Ge4Te3Se in R3m was studied in r2SCAN+rVV10, where its energy of the cheapest swap of two unlike atoms equals 1.23 eV.

NbRuSi2 in Pnma (elements: metals) was studied in r2SCAN, where its energy of the cheapest swap of two unlike atoms equals 2.47 eV.

Within PBEsol, KCuZrSe3 in Cmcm, no. 63 (elements: metals) is found to have an energy of the cheapest swap of two unlike atoms of 1.91 eV.

Within r2SCAN, HfAuIn in F-43m, no. 216 (elements: metals) is found to have an energy of the cheapest swap of two unlike atoms of 2.52 eV.

Within r2SCAN, L21 Co2ZrSn (elements: metals) is found to have an energy of the cheapest swap of two unlike atoms of 2.88 eV.

NaNbTe2 in P2_1/m, no. 11 was studied in r2SCAN+rVV10, where its energy of the cheapest swap of two unlike atoms equals 3.25 eV.

FeCoAs in F-43m, no. 216 (elements: metals) was studied in r2SCAN, where its energy of the cheapest swap of two unlike atoms equals 0.97 eV.

Fe2GaB in P-6m2 (elements: metals) was studied in r2SCAN, where its energy of the cheapest swap of two unlike atoms equals 1.10 eV.

Within r2SCAN, MnFe6Ga6 in Immm (remark: another defect is cheaper) is found to have an energy of the cheapest swap of two unlike atoms of 0.89 eV.

FeCo4Al3 in P4/mmm, no. 123 was studied in r2SCAN, where its energy of the cheapest swap of two unlike atoms equals 0.15 eV.

ThOs2P2 in C2/c was studied in r2SCAN, where its energy of the cheapest swap of two unlike atoms equals 3.41 eV.

Within r2SCAN, Mo2FeB2 in P4/mbm, no. 127 is found to have an energy of the cheapest swap of two unlike atoms of 1.57 eV.

ScFeP in Pnma, no. 62 (elements: metals) was studied in r2SCAN, where its energy of the cheapest swap of two unlike atoms equals 2.65 eV.

Within r2SCAN, Ag2BeGa2O5 in R3m, no. 160 (elements: metals) is found to have an energy of the cheapest swap of two unlike atoms of 0.91 eV.

KCuPtS3 in P-31m, no. 162 (elements: metals) was studied in r2SCAN, where its energy of the cheapest swap of two unlike atoms equals 2.43 eV.

Within r2SCAN, OsSi2P4 in Cc is found to have an energy of the cheapest swap of two unlike atoms of 3.51 eV.

Ag4Zn4Sn3O12 in R3m, no. 160 (elements: metals) was studied in r2SCAN, where its energy of the cheapest swap of two unlike atoms equals 1.76 eV.

Within r2SCAN, TiSi in Pnma, no. 62 is found to have an energy of the cheapest swap of two unlike atoms of 4.57 eV.

Ag2In2Te3S in C2, no. 5 was studied in r2SCAN+rVV10, where its energy of the cheapest swap of two unlike atoms equals 0.87 eV.

Within r2SCAN+rVV10, BaSn2P2 in R-3m, no. 166 is found to have an energy of the cheapest swap of two unlike atoms of 1.29 eV.

Ca2GdTaO6 in P2_1, no. 4 (elements: metals) was studied in r2SCAN, where its energy of the cheapest swap of two unlike atoms equals 0.26 eV.

Within r2SCAN, Sr3Pr4O9 in P-3m1, no. 164 is found to have an energy of the cheapest swap of two unlike atoms of 0.51 eV.

La3Fe2Sb6 in P2_1/m, no. 11 (elements: metals) was studied in r2SCAN (remark: another defect is cheaper), where its energy of the cheapest swap of two unlike atoms equals 2.68 eV.

Na5SiP3 in P2_1/c, no. 14 was studied in r2SCAN, where its energy of the cheapest swap of two unlike atoms equals 2.30 eV.